First-principles data

| formula | system | theory | largest H-Sn-S angle [degrees] |
|---|---|---|---|
| gaseous SnH3(SMe)⁻ | doublet, anion of: trihydrido(methanethiolato)tin | ωB97X-D3(BJ) | 161 |